First-principles data

PBEsol run on B2 YbIn, neutral xenon interstitial (Xe_i), pure-element reservoirs, 32-atom supercell finished: formation energy = 6.31 eV
r2SCAN run on CaSn2Sb (P4/mmm, no. 123), neutral tin interstitial (Sn_i), pure-element reservoirs, 32-atom supercell finished: formation energy = 1.61 eV
PET-OMat-S (machine-learned potential) run on C15 CaRh2, neutral vacant rhodium site (Va_Rh), supercell size: 24 atoms, chemical potential limit: Ca-rich finished: formation energy = 0.86 eV
PBEsol run on Au4GaSnSb2 (I4/mmm, no. 139), neutral antimony-on-gold antisite defect (Sb_Au) (next to 1 Ga, 4 Sb and 1 Sn), pure-element reservoirs, 32-atom supercell (remark: doubtful) finished: formation energy = 0.16 eV
r2SCAN+rVV10 run on TaMoS2Te2 (Pm, no. 6), neutral hydrogen interstitial (H_i), pure-element reservoirs, 24-atom supercell finished: formation energy = -0.33 eV
LAK run on Hf4Bi2AsP (P-3m1, no. 164), neutral hafnium interstitial (Hf_i), pure-element reservoirs, 32-atom supercell (remark: doubtful: it includes the strain energy of another functional's geometry) finished: formation energy = 4.79 eV
r2SCAN-L run on ZnIr2Sn2 (P-3m1, no. 164), neutral carbon interstitial (C_i), pure-element reservoirs, 30-atom supercell (remark: doubtful: it includes the strain energy of another functional's geometry) finished: formation energy = 2.86 eV
r2SCAN run on HfZrC2 (P-3m1, no. 164), neutral vacant carbon site (Va_C) (next to 6 Zr), pure-element reservoirs, 36-atom supercell finished: formation energy = 1.10 eV
MS1 run on Sn3Ge2Si3 (Pmm2), neutral Cu interstitial, 32-atom cell, from the pure elements (remark: doubtful: it includes the strain energy of another functional's geometry) finished: formation energy = 1.54 eV
PBEsol run on FeAsO4 (C2), neutral As interstitial, 24-atom cell, from the pure elements (remark: doubtful) finished: formation energy = 1.30 eV
LDA run on B2AsP (P-4m2), neutral As-on-B antisite, 32-atom cell, from the pure elements (remark: doubtful: it includes the strain energy of another functional's geometry) finished: formation energy = 3.58 eV
r2SCAN run on TaPtTe5 (P21/m), neutral Ta interstitial, 28-atom cell, from the pure elements (remark: doubtful: it includes the strain energy of another functional's geometry) finished: formation energy = 2.28 eV
GAM run on Zr7C2N5 (C2/m, no. 12), neutral hydrogen interstitial (H_i), pure-element reservoirs, 42-atom supercell (remark: doubtful: it includes the strain energy of another functional's geometry) finished: formation energy = 1.13 eV
optB86b-vdW run on Cd4HgZn3Se8 (Cm, no. 8), neutral vacant cadmium site (Va_Cd) (site 1 of 4), pure-element reservoirs, 32-atom supercell (remark: doubtful: it includes the strain energy of another functional's geometry) finished: formation energy = 2.75 eV
MACE-MPA-0 (machine-learned potential) run on SnGe2STe2 (P3m1, no. 156), neutral vacant tin site (Va_Sn), pure-element reservoirs, 24-atom supercell finished: formation energy = 0.44 eV
BEEF-vdW run on MnPdO4 (P21/c, no. 14), neutral vacant oxygen site (Va_O) (next to 2 Mn and 1 Pd), pure-element reservoirs, 36-atom supercell (remark: doubtful: it includes the strain energy of another functional's geometry) finished: formation energy = 1.78 eV
PBEsol run on Ba3As2P (P-62m, no. 189), neutral phosphorus-on-arsenic antisite defect (P_As), pure-element reservoirs, 36-atom supercell finished: formation energy = 0.10 eV
r2SCAN run on Cs2Al2P2O9 (P-1, no. 2), neutral vacant oxygen site (Va_O) (site 4 of 5), pure-element reservoirs, 45-atom supercell finished: formation energy = 4.44 eV
r2SCAN run on Cd3ZnSe2Te2 (Pmm2, no. 25), neutral vacant tellurium site (Va_Te) (next to 2 Cd and 2 Zn), pure-element reservoirs, 32-atom supercell finished: formation energy = 2.65 eV
r2SCAN run on MgCdIn4O8 (R3m, no. 160), neutral vacant oxygen site (Va_O) (next to 3 In and 1 Mg), pure-element reservoirs, 28-atom supercell finished: formation energy = 4.77 eV
PBEsol run on Li2HgSiSe4 (I-42m, no. 121), neutral vacant selenium site (Va_Se), pure-element reservoirs, 32-atom supercell finished: formation energy = 2.33 eV
mBEEF run on Rb2Li2ZrTe4 (C2, no. 5), neutral vacant tellurium site (Va_Te), pure-element reservoirs, 36-atom supercell (remark: doubtful: it includes the strain energy of another functional's geometry) finished: formation energy = 3.87 eV
HSE06 run on Ti6Al2N (Fm-3m), neutral Al vacancy, 36-atom cell, from the pure elements (remark: doubtful: it includes the strain energy of another functional's geometry) finished: formation energy = 4.17 eV
r2SCAN run on Ba3Sc2WO9 (P-3m1, no. 164), neutral vacant oxygen site (Va_O) (next to 1 W), pure-element reservoirs, 30-atom supercell finished: formation energy = 6.37 eV
HSE06 run on CrIr2 (P-62m, no. 189), neutral iridium-on-chromium antisite defect (Ir_Cr) (site 2 of 2), supercell size: 27 atoms, chemical potential limit: Cr-rich (remark: doubtful: it includes the strain energy of another functional's geometry) finished: formation energy = -0.99 eV
PBEsol+D3(BJ) run on MgLuAlO4 (R3m, no. 160), neutral vacant oxygen site (Va_O) (next to 1 Al), pure-element reservoirs, 28-atom supercell (remark: doubtful: it includes the strain energy of another functional's geometry) finished: formation energy = 6.78 eV
r2SCAN run on Al5P2Sb3 (R3m, no. 160), neutral vacant phosphorus site (Va_P) (site 1 of 2), pure-element reservoirs, 70-atom supercell (remark: doubtful) finished: formation energy = 4.13 eV
HSE06 run on Ca2Pd7GaP3 (I-4m2, no. 119), neutral calcium-on-palladium antisite defect (Ca_Pd) (site 3 of 4), pure-element reservoirs, 26-atom supercell (remark: doubtful: it includes the strain energy of another functional's geometry) finished: formation energy = 0.81 eV
HSE06 run on Rh3CuAl4 (Pmmm, no. 47), neutral vacant aluminum site (Va_Al) (next to 4 Cu and 4 Rh), pure-element reservoirs, 32-atom supercell (remark: doubtful: it includes the strain energy of another functional's geometry) finished: formation energy = 2.16 eV
MS-B86bl run on BaSr4Ca4 (I4/mmm, no. 139), neutral barium-on-strontium antisite defect (Ba_Sr), pure-element reservoirs, 27-atom supercell (remark: doubtful: it includes the strain energy of another functional's geometry) finished: formation energy = 0.08 eV
LDA run on CdZnO2 (Cmmm, no. 65), neutral vacant oxygen site (Va_O) (next to 2 Zn), pure-element reservoirs, 32-atom supercell (remark: doubtful: it includes the strain energy of another functional's geometry) finished: formation energy = 3.76 eV
r2SCAN+D3(BJ) run on In3Al3P4As2 (P3m1, no. 156), neutral vacant indium site (Va_In) (site 1 of 3), pure-element reservoirs, 36-atom supercell (remark: doubtful: it includes the strain energy of another functional's geometry) finished: formation energy = 4.78 eV